O vacancy near the interface of HfO$_{2}$/SiO$_{2}$ on Si(001), 0.7 Å into the amorphous SiO2 from interface 1, the upper (001) face of Si against SiO2, total charge 0, reaction: Si-Si + HF → Si-F + H-Si | r²SCAN+rVV10 (remark: one path at one site in one model; an end point may not be fully relaxed; not checked against measurements) | activation energy of the reverse reaction: 2.77 eV
fluorinated anatase TiO2(001), with 4.7 terminal F per nm², etch step HBr(g) → Br (on 1 Ti) + H (on 1 O) (HBr splitting its H-Br bond, starting over Ti and O), 1.28 nm² cell | rev-vdW-DF2//r²SCAN+rVV10 (remark: not checked against measurements; a higher saddle may lie on the way; the saddle covers only a later part of the step; the saddle covers only part of the step) | E$_{a}$,rev: 0.63 eV
bare β-Si3N4(10-10), etch step *NH + HBr(g) → Br (on 1 Si) + *NH-H (HBr splitting its H-Br bond; once the site has reacted with 1 HBr), 1.32 nm² cell | RPBE//r²SCAN+rVV10 (remark: not checked against measurements; a barrierless path may exist; other bonds change too) | activation energy of the reverse reaction: 3.48 eV
Ge(001)-(2×1) with all other surface sites capped by H, reaction SiH2Cl* + H* → SiH2* + HCl(g) (elimination from an adsorbed fragment; the group's Cl leaves with the other site's H) at neighbouring atoms of two dimers in one row (Ge-SiH2Cl and Ge-H), 2.56 nm² cell | RPBE//r²SCAN+rVV10 (remark: not checked against measurements; the path's product lies well above the lowest) | ΔE‡_rev (adsorbed products): 0.00 eV | overall energy barrier including desorption (largest rise from any state to a later one): 2.49 eV
(101)-oriented α-cristobalite SiO$_{2}$ with 4.9 single surface silanol groups per square nanometer, etch step (*O)SiF3 + HBr(g) → *OH + SiBrF3(g) (HBr breaking the last Si-O back bond; once the site has reacted with 2 HF), 1.63 nm² cell | RPBE//r²SCAN+rVV10 (remark: r2SCAN+rVV10 missed its lab check on barriers; a higher saddle may lie on the way; the saddle covers only a later part of the step; the saddle covers only part of the step) | ΔE‡_rev (adsorbed products → TS): 1.23 eV
regular network Ga-O bond near the interface of a-In$_{3}$GaZn$_{2}$O$_{8}$ with an a-Al$_{2}$O$_{3}$ overlayer, 0.4 Å into the amorphous Al2O3 from interface 1, total charge 0, reaction: Ga-O + NH3 → Ga-NH2 + H-O | HSE (remark: one path at one site in one model; a doubtful saddle; no saddle lies above both ends; the products have a lower arrangement; not checked against measurements) | activation energy of the reverse reaction: 0.00 eV
a Si dangling bond (backed by three O) near the interface of SiO2 on Si(110), 4.3 Å into the amorphous SiO2 from interface 2, total charge 0, reaction: Si• + H2 → Si-H + H | r²SCAN (remark: one path at one site in one model; the products have a lower arrangement; the same calculation in HSE06 missed its lab check) | activation energy of the reverse reaction: 0.05 eV
CoCl2(10-14), ligand transfer Cl* + Zn(C2H5)2 → C2H5* + ZnCl(C2H5), which hands C2H5 to a top Co atom (originally bonded to 5 Cl), 1.49 nm² cell | RPBE//r²SCAN+rVV10 (remark: r2SCAN+rVV10 missed its lab check on barriers; a lower path may exist; a spin crossing wasn't calculated; its electronic state is in doubt) | barrier for the reverse step, starting from the adsorbed products: 0.72 eV | overall barrier including desorption (largest rise from any state to a later one): 0.98 eV